formula	symmetry	case	theory	electron affinity (EA) [eV]
HgSe	Pmmn	(1 0 0) surface, 8.7-Å-thick slab	HSE06	4.58
HoH3O3	P63/m	(0001) surface, 3.5-Å-thick slab	PBEsol	3.27
ordered Si1.5Ge0.5C	Pmn21	(1 0 0) surface, 6.2-Å-thick slab	r2SCAN	4.57
Hf2CN4	P-3m1	(11-20) surface, 7.0-Å-thick slab	HSE06	2.56